Simulation summary

trigonal GeSbTe2I [No. 150] by r²SCAN+rVV10 => compression modulus 24 GPa
rhombohedral InB4O6 [No. 148] by r2SCAN => compression modulus 36 GPa
monoclinic Li2HfO3 [No. 15] by r2SCAN => compression modulus 115 GPa
orthorhombic ZnIn2SnN4 [No. 31] by r²SCAN+rVV10 => compression modulus 149 GPa